DFT results

Ca2PtZn3Ga4 (space group P-4m2), Na substituting for Ca, 1 in 8; GGA-PBEsol (remark: doubtful); substitutional energy: 1.58 eV
FeGa2Ni (space group P4/mmm, #123), Si-on-Ga substitution, 1 in every 16 substituted; r²SCAN; substitutional energy: -0.26 eV
GeHfO8Ti2 (space group Cm, #8), Zr-on-Ti substitution (5-fold site), 1 in every 6 substituted; PET-OMat-S (machine-learned potential); substitutional energy: -1.00 eV
omega-phase Ti, substitutional Ag atom (14-fold site), 1 in every 36 substituted; HSE (remark: doubtful: it includes the strain energy of another functional's geometry); substitutional energy: 1.25 eV
FeRh4Si2 (space group R-3m), Zn substituting for Fe, 1 in 4; LDA (remark: doubtful: it includes the strain energy of another functional's geometry); substitutional energy: -1.01 eV
N2Si (space group Pa-3, #205), Mg-on-Si substitution, 1 in every 16 substituted; GGA-PBEsol; substitutional energy: 4.55 eV
FeNiPt2 (space group P4mm, #99), Zn-on-Fe substitution, 1 in every 8 substituted; r²SCAN; substitutional energy: -0.28 eV
NbVMnSe4 (space group P1), Cl substituting for Se (next to 1 Mn, 1 Nb and 2 V), 1 in 16; GGA-PBEsol; substitutional energy: -0.10 eV
Sc2VNi9 (space group P4/mmm), W substituting for V, 1 in 4; N12 (remark: doubtful: it includes the strain energy of another functional's geometry); substitutional energy: 0.36 eV
La2PdZnAs2O2 (space group P-4m2), Sn substituting for As, 1 in 8; MACE-MPA-0 (machine-learned potential); substitutional energy: 0.38 eV
La3CuGeS7 (space group P63), Bi substituting for S (site 2 of 3), 1 in 14; r²SCAN; substitutional energy: 4.33 eV
Nb14PtW (space group Cmmm, #65), Mo-on-Nb substitution (site 3 of 6), 1 in every 28 substituted; HSE; substitutional energy: -0.20 eV
AlIn5P5Sb (space group P3m1, #156), S-on-P substitution (site 2 of 5), 1 in every 15 substituted; r2SCAN+D3(BJ) (remark: doubtful); substitutional energy: 0.21 eV
trirutile Bi2MgO6, Re-on-Bi substitution, 1 in every 8 substituted; r²SCAN (remark: doubtful); substitutional energy: -3.79 eV
gamma-AlTi, Fe-on-Al substitution, 1 in every 16 substituted; GGA-PBEsol; substitutional energy: 0.57 eV
Al2In5Sb7 (space group Cm, #8), B-on-Al substitution (site 1 of 2), 1 in every 6 substituted; r²SCAN; substitutional energy: 2.59 eV
AlB2P2As (space group C2), Sb substituting for P (next to 2 Al and 2 B), 1 in 12; r²SCAN; substitutional energy: 1.64 eV
AlAsGa2Se3 (space group Cm, #8), Ge-on-Al substitution, 1 in every 6 substituted; HSE (remark: doubtful); substitutional energy: 2.64 eV
chalcopyrite N2SiZn, Li-on-Zn substitution, 1 in every 8 substituted; LDA (remark: doubtful: it includes the strain energy of another functional's geometry); substitutional energy: 1.01 eV
B2Hf3Ir5 (space group P4/mbm, #127), Fe-on-Ir substitution (4-fold site), 1 in every 20 substituted; r²SCAN (remark: doubtful); substitutional energy: 0.65 eV
NbW7 (space group P4/mmm, #123), Hf-on-Nb substitution, 1 in every 4 substituted; optB88-vdW (remark: doubtful: it includes the strain energy of another functional's geometry); substitutional energy: 0.08 eV
AlGa2InSb4 (space group P-42m, #111), Hg-on-Ga substitution, 1 in every 8 substituted; BEEF-vdW (remark: doubtful: it includes the strain energy of another functional's geometry); substitutional energy: 1.04 eV
AgZr4 (space group I4/mmm, #139), Cd-on-Ag substitution, 1 in every 5 substituted; PET-MAD-S 1.6 (machine-learned potential); substitutional energy: -0.11 eV
Co2FeNRh (space group P2/m, #10), O-on-N substitution, 1 in every 6 substituted; GGA-PBEsol; substitutional energy: -0.76 eV
AgAlO4Zn2 (space group I-42m, #121), Ge-on-Al substitution, 1 in every 4 substituted; r²SCAN; substitutional energy: 4.01 eV
A15 SnTa3, Ca-on-Sn substitution, 1 in every 8 substituted; r2SCAN+SOC; substitutional energy: 3.81 eV
triclinic CaGe2O5, Br-on-O substitution (site 1 of 5), 1 in every 20 substituted; GAM (remark: doubtful: it includes the strain energy of another functional's geometry); substitutional energy: 4.76 eV
AgS2Sb (space group P-1, #2), Mn-on-Ag substitution (2-fold site), 1 in every 8 substituted; HSE (remark: doubtful: it includes the strain energy of another functional's geometry); substitutional energy: -0.48 eV
KBa3Ru2O9 (space group P-3m1), P substituting for O (5-fold site), 1 in 18; MACE-MPA-0 (machine-learned potential) (remark: not the ground state); substitutional energy: 3.71 eV
CSiTi3 (space group Cmcm, #63), Zr-on-Ti substitution (14-fold site), 1 in every 18 substituted; GGA-PBEsol; substitutional energy: 0.30 eV
AlB3CaO7 (space group Cmme, #67), Ge-on-Al substitution, 1 in every 4 substituted; GGA-PBEsol; substitutional energy: 5.97 eV
CaOBr, Te substituting for Br in a sheet, 1 in 8; r2SCAN+rVV10; substitutional energy: 3.28 eV